Computed values

m-ZrLi₂O₃
functional: r²SCAN
electronic permittivity: 3.87
ionic permittivity: 27.6
refractive index: 1.97
birefringence: 0.146
reflectance below the gap: 0.106
electronic polarisability: 7.08 Å³ per formula unit

olivine-type MnCaSiO₄, at 300 K
functional: r²SCAN+U
frequency below which heat is carried in 100 nm grains (50%): 83 cm-1
frequency below which heat is carried in 100 nm grains (90%): 248 cm-1

Sc4Bi3Se (Cmmm)
functional: PBEsol+SOC
resistivity rise at 300 K: 0.36 % per K
resistivity at 77 K: 5.9 μΩ cm
resistivity of 8nm wire along best of three axes at 300 K: 50 μΩ cm
current weighted mean free path at 300 K: 6.8 nm
Drude lifetime at 300 K: 12 fs
electronic thermal conductivity by Wiedemann Franz at 300 K: 21 W/(m K)

layered perovskite Ta₂SrLi₂O₇ (Cmcm), at 300 K
functional: r²SCAN
lattice thermal conductivity within one 100 nm grain (a): 1.4 W/(m K)
lattice thermal conductivity within one 100 nm grain (b): 4.6 W/(m K)
lattice thermal conductivity within one 100 nm grain (c): 4.6 W/(m K)